Computed values

compound & symmetry & case & method & theoretical E_gap [eV] \\
\hline
AlIn3As4 & No. 215 & - & an optimally tuned hybrid with spin-orbit coupling & 1.0 \\
Sc5Se6 & No. 12 & spin-restricted & r²SCAN & 0.0 \\